Computed values

Crystal & Space group & Method & Remark & Result & expt. \\
\hline
ordered Li$_{0.5}$Rb$_{0.5}$NaSe & P4mm, no. 99 & r2SCAN meta-GGA & - & volumetric mass density 2.933 g cm⁻³; avg. NN distance r$_{NN}$ 2.785 angstrom; unit-cell edge length a 4.818 angstrom; c-axis length 7.225 angstrom; avg. NN distance at the Li site (9 neighbors) 3.606 angstrom & - \\
Ni$_5$As & Cmmm, no. 65 & DFT (PBEsol) & - & volumetric mass density 9.438 g cm⁻³; avg. NN distance r$_{NN}$ 2.465 angstrom; unit-cell edge length a 3.542 angstrom; length of lattice vector b 10.39 angstrom; c-axis length 3.522 angstrom; avg. NN distance at the Ni site (12 neighbors) 2.481 angstrom & - \\
CaAs2 & C2/m & r2SCAN meta-GGA & - & volumetric mass density 4.320 g cm⁻³; avg. NN distance r$_{NN}$ 2.698 angstrom; unit-cell edge length a 10.78 angstrom; length of lattice vector b 3.747 angstrom; c-axis length 7.230 angstrom; lattice parameter β (conventional cell) 91.63 ° & - \\
Mg$_3$GeS$_4$ & I$\bar{4}$2m, no. 121 & r2SCAN meta-GGA & - & volumetric mass density 2.372 g cm⁻³; avg. NN distance r$_{NN}$ 2.474 angstrom; unit-cell edge length a 5.772 angstrom; c-axis length 11.51 angstrom; avg. NN distance at the S site (4 neighbors) 2.499 angstrom & - \\
Pt$_5$NiSi$_3$ & Amm2, no. 38 & r2SCAN meta-GGA & - & volumetric mass density 14.72 g cm⁻³; avg. NN distance r$_{NN}$ 2.386 angstrom; unit-cell edge length a 3.581 angstrom; length of lattice vector b 11.19 angstrom; c-axis length 6.297 angstrom; avg. NN distance at the Ni site (12 neighbors) 2.632 angstrom & - \\
HfSTe & P6$_3$mc, no. 186 & rVV10 & - & volumetric mass density 6.893 g cm⁻³; avg. NN distance r$_{NN}$ 2.685 angstrom; unit-cell edge length a 3.827 angstrom; c-axis length 12.85 angstrom; avg. NN distance at the Hf site (6 neighbors) 2.745 angstrom & - \\
SrZnAs & C2/m, no. 12 & HSE06 hybrid DFT & - & volumetric mass density 4.926 g cm⁻³; avg. NN distance r$_{NN}$ 2.774 angstrom; unit-cell edge length a 10.52 angstrom; length of lattice vector b 4.397 angstrom; c-axis length 6.740 angstrom; lattice parameter β (conventional cell) 99.82 ° & - \\
Y$_2$NbVO$_8$ & I$\bar{4}$, no. 82 & r2SCAN meta-GGA & - & volumetric mass density 5.122 g cm⁻³; avg. NN distance r$_{NN}$ 1.886 angstrom; unit-cell edge length a 5.130 angstrom; c-axis length 11.08 angstrom; average distance from Nb to its 4 nearest neighbors 1.867 angstrom; average distance from V to its 4 nearest neighbors 1.733 angstrom & - \\
ordered NbNiSi$_{0.25}$Ge$_{0.75}$ & I4mm, no. 107 & r2SCAN meta-GGA & - & volumetric mass density 8.391 g cm⁻³; avg. NN distance r$_{NN}$ 2.435 angstrom; unit-cell edge length a 5.097 angstrom; c-axis length 12.99 angstrom; average distance from Si to its 4 nearest neighbors 2.297 angstrom; average distance from Ge to its 4 nearest neighbors 2.365 angstrom & - \\
AlTl2LiCl6 & Fm-3m & HSE06 hybrid DFT & - & volumetric mass density 4.545 g cm⁻³; avg. NN distance r$_{NN}$ 2.589 angstrom; unit-cell edge length a 9.858 angstrom; avg. NN distance at the Tl site (12 neighbors) 3.488 angstrom & - \\
Mg4Se3O & P-43m & HSE06 hybrid DFT & - & volumetric mass density 3.349 g cm⁻³; avg. NN distance r$_{NN}$ 2.247 angstrom; unit-cell edge length a 5.578 angstrom; avg. NN distance at the Se site (4 neighbors) 2.555 angstrom & - \\
SrTiIrIn & F$\bar{4}$3m, no. 216 & DFT (PBEsol) & - & volumetric mass density 9.603 g cm⁻³; avg. NN distance r$_{NN}$ 2.918 angstrom; unit-cell edge length a 6.739 angstrom; avg. NN distance at the Sr site (8 neighbors) 2.918 angstrom & - \\
ordered SiZr$_{0.5}$Ti$_{0.5}$O$_4$ & Imm2, no. 44 & HSE06 hybrid DFT & - & volumetric mass density 4.642 g cm⁻³; avg. NN distance r$_{NN}$ 1.794 angstrom; unit-cell edge length a 6.180 angstrom; length of lattice vector b 6.382 angstrom; c-axis length 5.864 angstrom; avg. NN distance at the Si site (6 neighbors) 1.825 angstrom & - \\
Ti4NbMo3N4 & I4mm & r2SCAN meta-GGA & - & volumetric mass density 7.196 g cm⁻³; avg. NN distance r$_{NN}$ 2.042 angstrom; unit-cell edge length a 4.376 angstrom; c-axis length 15.14 angstrom; mean nearest-neighbor distance d$_{NN}$(Mo) 2.079 angstrom; mean nearest-neighbor distance d$_{NN}$(Nb) 2.098 angstrom & - \\
HfTaC$_2$ & Pmmn, no. 59 & r2SCAN meta-GGA & - & volumetric mass density 13.57 g cm⁻³; avg. NN distance r$_{NN}$ 2.248 angstrom; unit-cell edge length a 3.208 angstrom; length of lattice vector b 4.550 angstrom; c-axis length 6.429 angstrom; avg. NN distance at the Ta site (6 neighbors) 2.252 angstrom & Ta0.5Hf0.5C (alloy, rock salt, Fm-3m): density 13.6 g/cm³ (X-ray diffraction) \\
ZrAl$_2$ & P6/mmm, no. 191 & r2SCAN meta-GGA & - & volumetric mass density 4.476 g cm⁻³; avg. NN distance r$_{NN}$ 2.699 angstrom; average distance from Al to its 3 nearest neighbors 2.545 angstrom & ZrAl2 (C14, MgZn2 type Laves phase, P63/mmc): density 4.56 g/cm³ (calculated from X-ray cell) \\
Ta2HfC2Si & I4mm & r2SCAN meta-GGA & - & volumetric mass density 11.31 g cm⁻³; avg. NN distance r$_{NN}$ 2.282 angstrom; unit-cell edge length a 3.116 angstrom; c-axis length 17.92 angstrom; avg. NN distance at the Hf site (5 neighbors) 2.224 angstrom & - \\
ZrPt$_2$In & Pmmm, no. 47 & r2SCAN meta-GGA & - & volumetric mass density 13.36 g cm⁻³; avg. NN distance r$_{NN}$ 2.859 angstrom; unit-cell edge length a 3.402 angstrom; length of lattice vector b 3.405 angstrom; c-axis length 6.397 angstrom; avg. NN distance at the Pt site (12 neighbors) 3.026 angstrom & - \\
Sn$_3$SSe$_2$ & C2/c, no. 15 & r2SCAN meta-GGA & - & volumetric mass density 5.748 g cm⁻³; avg. NN distance r$_{NN}$ 2.923 angstrom; unit-cell edge length a 7.267 angstrom; length of lattice vector b 12.65 angstrom; c-axis length 7.287 angstrom; lattice parameter β (conventional cell) 109.6 ° & - \\
HfTaCu & I4mm, no. 107 & r2SCAN meta-GGA & - & volumetric mass density 13.51 g cm⁻³; avg. NN distance r$_{NN}$ 2.738 angstrom; unit-cell edge length a 3.122 angstrom; c-axis length 10.67 angstrom; avg. NN distance at the Ta site (13 neighbors) 2.965 angstrom & - \\
CaAu$_2$Si & R$\bar{3}$m, no. 166 & r2SCAN meta-GGA & - & volumetric mass density 9.121 g cm⁻³; avg. NN distance r$_{NN}$ 2.728 angstrom; unit-cell edge length a 4.322 angstrom; c-axis length 15.60 angstrom; avg. NN distance at the Au site (6 neighbors) 2.732 angstrom & - \\
hcp Ir & - & r2SCAN meta-GGA & - & volumetric mass density 22.23 g cm⁻³; avg. NN distance r$_{NN}$ 2.721 angstrom; unit-cell edge length a 2.736 angstrom; c-axis length 4.430 angstrom; minimum distance from Ir to any other atom 2.721 angstrom & Ir (Fm-3m): density 22.41 g/cm³ (specific gravity relative to water at 4 C) \\
Be$_3$Mn$_3$Se$_4$Te$_2$ & P3m1, no. 156 & r2SCAN meta-GGA & not the ground state & volumetric mass density 4.584 g cm⁻³; avg. NN distance r$_{NN}$ 2.407 angstrom; unit-cell edge length a 3.950 angstrom; c-axis length 20.46 angstrom; avg. NN distance at the Be site (4 neighbors) 2.372 angstrom & - \\
InF$_3$ & R$\bar{3}$c, no. 167 & DFT (PBEsol) & - & volumetric mass density 4.684 g cm⁻³; avg. NN distance r$_{NN}$ 2.073 angstrom; average distance from In to its 6 nearest neighbors 2.073 angstrom & density 4.39 g/cm³ (hexagonal, 298 K) \\